Simulation summary

We ran LAK on KScNb2O6 [Amm2] (remark: doubtful: it includes the strain energy of another functional's geometry) and found that its enthalpy of formation is -2.73 eV/atom.

We ran GGA-PBEsol on aluminum antimonide (AlSb) [R3̄m] (under an applied pressure of 2 GPa) and found that its density of electronic states g(E) within roughly 0.2 eV on either side of the Fermi level is 0.515 states/eV per atom and its avg. Fermi velocity v_F is 13.78 10⁵ m/s.

When ordered W₀.₅Mo₀.₅S₁.₇₅Se₀.₂₅ [P3m1] is calculated with GFN1-xTB (tight binding), the second-order elastic constant C13 is 12.93 GPa, the second-order elastic constant C33 is 82.64 GPa, the second-order elastic constant C44 is 9.06 GPa and the Poisson's ratio (Voigt–Reuss–Hill average) is 0.277.

We ran GGA-PBE on samarium manganese iron silicide (SmMn₃FeSi) [P6/mmm] (remark: 4f levels left out) and found that its computed gap between occupied and unoccupied bands at the sampled k-points (may overestimate the band gap, reported as 0 below 0.1 eV) is 0.00 eV.